We ran r2SCAN on r2SCAN+rVV10 geometries on a surface Si atom (bonded to 3 O, and to N of the adsorbate; 1.5 Å below the adsorbate-free surface's top heavy atom) beside reacted Zr(NEtMe)4 (split into C9H24N3Zr (on O and Si) and C3H8N (on Si)) on dehydrated a-SiO2 (strained, exposed Si sites, 1.4 free OH nm⁻²) (surface coverage 0.69 nm⁻²) (remark: one small patch, and a learned potential made the glass; the surface is metastable, as it has a lower form; other products may be lower) and found that its ground-state partial charge on Si from Bader analysis is 3.18 e and its Si Bader charge (core-hole state, incl. hole charge) is 3.29 e.
We ran HSE06 on r2SCAN geometries on an O atom (bonded to 4 In at 2.18 to 2.27 Å) in non-crystalline InGaZnO4 formed by cooling at 270 kelvin per picosecond (non-defective cell, melt-quench realization 8) (remark: such values missed their lab check; a learned potential made the glass) and found that its ¹⁷O quadrupole coupling constant (C_Q) is -2.18 MHz.